FeCdGa₅ [Ama2], same cell size and shape as FeAl₅Cd by optPBE-vdW -> DOS near E_F (about ±0.4 eV) 0.446 states/eV per atom
ZrNbZn₆ [Amm2] by r²SCAN -> DOS near E_F (about ±0.4 eV) 0.481 states/eV per atom, energy relative to the ordered P4/mmm structure 0.979 meV per atom
CoNi₃Au₂Sn₈ [Pm] by GAM -> DOS near E_F (about ±0.4 eV) 0.389 states/eV per atom
PbTa₅C₃Ge₃ [P3m1] by LDA -> DOS near E_F (about ±0.4 eV) 0.586 states/eV per atom